{"formula": "CeTa2B6 (cerium tantalum boride)", "sg": "Immm, orthorhombic", "xc": "GGA-PBE", "formation energy from the elements [eV per atom]": -0.59}
{"formula": "RbAlSi (rubidium aluminum silicide)", "sg": "C2/m, monoclinic", "xc": "r2SCAN+rVV10", "magnetic moment [μB/atom]": 0.00}
{"formula": "Sr3Fe2O5 (strontium iron oxide)", "sg": "Immm, orthorhombic", "xc": "r2SCAN+U+rVV10", "magnetic moment [μB/atom]": 0.00}
{"formula": "Cu3Te2", "sg": "P4mm", "xc": "r2SCAN+rVV10", "theoretical density [g/cm3]": 7.70, "cohesive energy of the solid [eV per atom]": 3.52, "total DOS at the Fermi energy [per eV per atom]": 0.34}
{"formula": "AsLa3MnO3Te", "sg": "P4/nmm, tetragonal", "xc": "r²SCAN", "magnetic moment [μB/atom]": 0.00}
{"formula": "Th-Zr-Cd compound ThZr5Cd2", "sg": "P4/mmm, tetragonal", "xc": "r2SCAN+rVV10", "theoretical density [g/cm3]": 8.27, "signed distance to the hull of all other phases (positive above) [meV per atom]": 67, "cohesive energy of the solid [eV per atom]": 4.91, "total DOS at the Fermi energy [per eV per atom]": 1.01}
{"formula": "Li3U4O12 (lithium uranium oxide)", "sg": "P312, trigonal", "xc": "r²SCAN", "formation energy from the elements [eV per atom]": -3.18}
{"formula": "Sc-Pt-Cd compound ScPt2Cd", "sg": "Fm-3m, cubic", "xc": "r²SCAN", "magnetic moment [μB/atom]": 0.00}
{"formula": "LuNNbS", "sg": "P63mc, hexagonal", "xc": "GGA-PBE", "formation energy from the elements [eV per atom]": -1.33}
{"formula": "CsEuI2Br", "sg": "P4/mbm", "xc": "r2SCAN+rVV10", "remark": "the magnetic order is undecided", "magnetic moment [μB/atom]": 1.40}
{"formula": "BeCl2 (beryllium chloride)", "sg": "P-3m1, trigonal", "xc": "vdW-DF3-opt2", "theoretical density [g/cm3]": 2.59, "signed distance to the hull of all other phases (positive above) [meV per atom]": 234, "measured": "BeCl2 (orthorhombic, Ibam): density 1.899 g/cm³ (298 K)"}
{"formula": "ZrSnF6 (zirconium tin fluoride)", "sg": "Fm-3m, cubic", "xc": "r2SCAN+rVV10", "magnetic moment [μB/atom]": 0.00}